Computed values

| formula | symmetry | system | theory | result |
|---|---|---|---|---|
| Sr3Cu2Tc3O10 | P1 | - | r2SCAN+U | bulk modulus 172 GPa |
| TeS2 | C2 | light: 520, lifetime: 1, gap: HSE06, bands: semilocal | AMSET (on r2SCAN's bands) | mobility of electrons in the cell 22.3 cm²/(V s); mobility of holes in the cell 46.4 cm²/(V s) |